First-principles data

DFT-r2SCAN predicts that C on Ga's site with added H near the interface of Al2O3 on cation-terminated In0.5Ga0.5As(001) (depth 2.9 Å in In0.5Ga0.5As from interface 1, upper cation-terminated In0.5Ga0.5As(001)/Al2O3 interface) (remark: one site in one model; one charge is only metastable; includes a wider rearrangement of the stack; the same calculation in HSE06 missed its lab check) has an E(-1/-2) − EV, with EV of In0.5Ga0.5As of 0.50 eV.